Computed values

DFT (r2SCAN) run on RuAu3 intermetallic [Pm-3m, #221], cell parameters taken from RuPt3 finished: average nearest-neighbour interatomic distance = 2.758 angstrom, average Au-site bond length (12 nearest neighbors) = 2.758 angstrom
DFT (r2SCAN) run on MgFe2SiP [I4mm, #107], cell parameters taken from CdFe2SiP finished: average nearest-neighbour interatomic distance = 2.355 angstrom, average Mg-site bond length (18 nearest neighbors) = 3.015 angstrom
r²SCAN+rVV10 run on SnCdSe2 (tin cadmium selenide) [P63mc, #186], cell parameters taken from SnZnSe2 finished: average nearest-neighbour interatomic distance = 2.632 angstrom, average Cd-site bond length (4 nearest neighbors) = 2.595 angstrom
DFT (r2SCAN) run on stannite Cu2ZnGeSe4 [I-42m], +3.6% shear strain between [001] and [100] finished: average nearest-neighbour interatomic distance = 2.399 angstrom, minimum first-shell coordination distance d_min of Se = 2.387 angstrom, distance from Se to its farthest first-shell neighbor = 2.486 angstrom
hybrid DFT (HSE06) run on Sc2Se3 [Pnma], +4.5% biaxial strain in the (001) plane, other dimensions held finished: average nearest-neighbour interatomic distance = 2.779 angstrom, minimum first-shell coordination distance d_min of Se = 2.761 angstrom, distance from Se to its farthest first-shell neighbor = 3.131 angstrom
DFT (r2SCAN) run on Ga5N2PAs2 [R3m, #160], cell parameters taken from Al5N2PAs2 finished: average nearest-neighbour interatomic distance = 2.139 angstrom, avg. 1NN shell distance (Ga site) = 2.216 angstrom
hybrid DFT (HSE06) run on YTaN2O [Fmm2], on the lattice of LaTaN2O finished: average nearest-neighbour interatomic distance = 2.067 angstrom, average Y-site bond length (8 nearest neighbors) = 2.657 angstrom
hybrid DFT (HSE06) run on TlCdRhBr6 (thallium cadmium rhodium bromide) [P312, #149], cell parameters taken from TlCdRhCl6 finished: average nearest-neighbour interatomic distance = 2.563 angstrom, average Br-site bond length (2 nearest neighbors) = 2.584 angstrom
DFT (r2SCAN) run on ordered Ge0.2Si0.8C [Imm2, #44], cell parameters taken from SnSi4C5 finished: average nearest-neighbour interatomic distance = 1.930 angstrom, average Ge-site bond length (4 nearest neighbors) = 2.005 angstrom
DFT (r2SCAN) run on Ba3Y4O9 (barium yttrium oxide) [R-3, #148], cell parameters taken from Ba3In4O9 finished: average nearest-neighbour interatomic distance = 2.243 angstrom, average Y-site bond length (6 nearest neighbors) = 2.211 angstrom
DFT (r2SCAN) run on SiSe2 [I-42d], +3.6% biaxial strain in the (001) plane, other dimensions held finished: average nearest-neighbour interatomic distance = 2.301 angstrom, minimum first-shell coordination distance d_min of Se = 2.301 angstrom, distance from Se to its farthest first-shell neighbor = 2.301 angstrom
DFT (r2SCAN) run on MnRh2Sb (manganese rhodium antimonide) [Fm-3m, #225], cell parameters taken from MnCo2Sb finished: average nearest-neighbour interatomic distance = 2.587 angstrom, average Rh-site bond length (8 nearest neighbors) = 2.587 angstrom
DFT (r2SCAN) run on MnGa4 [Im-3m], +2% biaxial strain in the (001) plane, other dimensions held finished: average nearest-neighbour interatomic distance = 2.445 angstrom, minimum first-shell coordination distance d_min of Mn = 2.445 angstrom, distance from Mn to its farthest first-shell neighbor = 2.445 angstrom
DFT (r2SCAN) run on hexagonal Mg3BN3, under uniaxial strain of +3% in the [1-100] direction, other dimensions fixed finished: average nearest-neighbour interatomic distance = 1.745 angstrom, minimum first-shell coordination distance d_min of N = 1.342 angstrom, distance from N to its farthest first-shell neighbor = 2.076 angstrom
DFT (r2SCAN) run on BeCd3Se2Te2 [Pmm2, #25], cell parameters taken from BeHg3Se2Te2 finished: average nearest-neighbour interatomic distance = 2.614 angstrom, average Cd-site bond length (4 nearest neighbors) = 2.736 angstrom
DFT (r2SCAN) run on Mg5Li intermetallic [P-62m, #189], cell parameters taken from Mg5Zn finished: average nearest-neighbour interatomic distance = 3.051 angstrom, average Li-site bond length (12 nearest neighbors) = 3.073 angstrom